DFT results

amorphous InGaZnO<sub>4</sub>, O atom (bonded to 4 Zn; 3.06 Å from the defect) at an O vacancy (charge +2; the missing O was bonded to 1 In, 1 Ga and 1 Zn; nearest metals Zn at 2.3 Å, In at 2.6 Å, Ga at 2.7 Å, Zn at 3.2 Å and In at 3.4 Å) by r2SCAN (remark: not checked against measurements; a learned potential made the glass; without the cell's charged background, about 0.2 eV higher per unit of positive charge; with the core hole its sign may differ) → O 1s binding energy shift in the initial-state approximation, relative to the O mean in the pristine film 0.25 eV, initial-state oxygen 1s core-electron binding energy minus that of the same atom without the defect 0.06 eV